Crystal & Symmetry & Functional & Result & experiment \\
\hline
MgCaS$_{2}$ & R$\bar{3}$m, rhombohedral & r2SCAN+rVV10 & density 2.66 g/cm³; energy above competing phases 27 meV/atom; cohesive energy 4.61 eV/atom & - \\
Ba3Ga3NbSi2O14 & P321 & r2SCAN meta-GGA & density 5.03 g/cm³; energy above competing phases -14 meV/atom; cohesive energy 5.93 eV/atom & - \\
Al$_{2}$Ti$_{6}$N & I4/mmm, tetragonal & r2SCAN meta-GGA & density 4.34 g/cm³; energy above competing phases 45 meV/atom; cohesive energy 5.14 eV/atom; states at Fermi level 0.87 per eV per atom & - \\
GaFe$_{7}$ & I4/mmm, tetragonal & r2SCAN meta-GGA & density 8.07 g/cm³; energy above competing phases 3 meV/atom; cohesive energy 4.50 eV/atom; states at Fermi level 0.52 per eV per atom & - \\
MnZnMg$_{14}$O$_{16}$ & P4/mmm, tetragonal & r2SCAN+U & density 3.94 g/cm³; energy above competing phases 13 meV/atom & - \\
Al$_{3}$Mn$_{2}$ & P4$_{1}$32, cubic & r2SCAN meta-GGA & density 4.54 g/cm³; energy above competing phases 92 meV/atom; cohesive energy 3.65 eV/atom; states at Fermi level 0.42 per eV per atom & - \\
GaInAsP & R3m, rhombohedral & r2SCAN meta-GGA & density 4.97 g/cm³; energy above competing phases 44 meV/atom; cohesive energy 3.29 eV/atom & - \\
Tb4CdS2 & Cmcm & r2SCAN meta-GGA & density 7.66 g/cm³; energy above competing phases 6 meV/atom; states at Fermi level 0.60 per eV per atom & - \\
Ge$_{2}$V$_{2}$O$_{7}$ & C2/c, monoclinic & r2SCAN+U & density 4.26 g/cm³; energy above competing phases 58 meV/atom & - \\
Al$_{2}$Co$_{3}$Si & P4/mmm, tetragonal & DFT (PBEsol) & density 6.53 g/cm³; energy above competing phases 25 meV/atom; states at Fermi level 0.48 per eV per atom & - \\
Ga$_{4}$Co$_{8}$Fe$_{3}$Hf & R$\bar{3}$m, rhombohedral & r2SCAN meta-GGA & density 9.53 g/cm³; energy above competing phases 34 meV/atom; cohesive energy 4.62 eV/atom; states at Fermi level 0.41 per eV per atom & - \\
K$_{3}$I$_{2}$Br & P$\bar{3}$m1, trigonal & r2SCAN meta-GGA & density 3.00 g/cm³; energy above competing phases 6 meV/atom; cohesive energy 2.86 eV/atom & - \\
Bi$_{2}$SeO$_{10}$Te$_{2}$ & C2/c, monoclinic & r2SCAN meta-GGA & density 6.49 g/cm³; energy above competing phases 21 meV/atom; cohesive energy 3.79 eV/atom & density = 6.807 g/cm³ (calculated from unit cell, X-ray) \\
Ti3TlC2 & P63/mmc & r2SCAN meta-GGA & density 7.61 g/cm³; energy above competing phases -12 meV/atom; cohesive energy 6.03 eV/atom; states at Fermi level 0.30 per eV per atom & - \\
ordered InSb$_{0.5}$P$_{0.5}$ & I$\bar{4}$2d, tetragonal & r2SCAN+rVV10 & density 5.35 g/cm³; energy above competing phases 22 meV/atom; cohesive energy 3.16 eV/atom & - \\
RhYGe & Pnma, orthorhombic & r2SCAN meta-GGA & density 7.83 g/cm³; energy above competing phases -31 meV/atom; cohesive energy 5.53 eV/atom; states at Fermi level 0.40 per eV per atom & - \\
KFeO2 & Immm & r2SCAN+U & density 3.17 g/cm³; energy above competing phases 126 meV/atom & - \\
SiClF$_{3}$ & P2$_{1}$, monoclinic & r2SCAN+rVV10 & density 2.33 g/cm³; energy above competing phases 6 meV/atom; cohesive energy 4.65 eV/atom & - \\
CaSbO2I & P21/m & r2SCAN+rVV10 & density 4.89 g/cm³; energy above competing phases 26 meV/atom; cohesive energy 4.47 eV/atom & - \\
AlCo$_{3}$Fe$_{2}$ & P$\bar{3}$m1, trigonal & r2SCAN meta-GGA & density 7.66 g/cm³; energy above competing phases -2 meV/atom; cohesive energy 4.86 eV/atom; states at Fermi level 0.15 per eV per atom & - \\
BiRbO$_{2}$ & C2/c, monoclinic & r2SCAN meta-GGA & density 6.33 g/cm³; energy above competing phases -27 meV/atom; cohesive energy 3.62 eV/atom & - \\
SnTc$_{2}$Ti$_{3}$ & P4/mmm, tetragonal & r2SCAN meta-GGA & density 7.87 g/cm³; energy above competing phases -2 meV/atom; cohesive energy 5.49 eV/atom; states at Fermi level 0.29 per eV per atom & - \\
BeIn2S4 & I-42m & r2SCAN meta-GGA & density 3.81 g/cm³; energy above competing phases 19 meV/atom; cohesive energy 3.79 eV/atom & - \\
LaGe & Cmcm, orthorhombic & r2SCAN meta-GGA & density 6.50 g/cm³; energy above competing phases -11 meV/atom; states at Fermi level 0.62 per eV per atom & - \\
Sr3Zr2O7 & Ccce & r2SCAN meta-GGA & density 5.22 g/cm³; energy above competing phases 16 meV/atom; cohesive energy 6.53 eV/atom & - \\
AlZnSbTe & R3m, rhombohedral & r2SCAN+rVV10 & density 4.94 g/cm³; cohesive energy 3.06 eV/atom & - \\
KOH & Cmc2$_{1}$, orthorhombic & r2SCAN+rVV10 & density 2.35 g/cm³; cohesive energy 3.52 eV/atom & KOH (P21/m): cohesive energy = 980.82 kJ/mol (enthalpy of atomisation at 298.15 K); KOH (α, P21/m): density = 2.12 g/cm³ (298 K) \\
NiSc$_{2}$S & Cmcm, orthorhombic & r2SCAN meta-GGA & density 4.36 g/cm³; energy above competing phases 25 meV/atom; states at Fermi level 0.80 per eV per atom & - \\
Ag$_{3}$SrSi & P4/nmm, tetragonal & DFT (PBEsol) & density 6.92 g/cm³; energy above competing phases 34 meV/atom; states at Fermi level 0.47 per eV per atom & - \\
Fe4Ir & R-3m & r2SCAN meta-GGA & density 11.03 g/cm³; energy above competing phases 5 meV/atom; cohesive energy 5.29 eV/atom; states at Fermi level 0.36 per eV per atom & - \\
Bi$_{2}$LaO$_{4}$Br & P4/mmm, tetragonal & r2SCAN meta-GGA & density 7.83 g/cm³; energy above competing phases -48 meV/atom; cohesive energy 4.77 eV/atom & - \\
wurtzite InAs & P63mc & r2SCAN+rVV10 & density 5.60 g/cm³; energy above competing phases 7 meV/atom; cohesive energy 3.21 eV/atom & InAs (cubic -43m, F-43m): density = 5672 kg/m³, or 5.672 g/cm³; InAs (zinc blende, F-43m): cohesive energy = 549 kJ/mol, or 2.85 eV per atom \\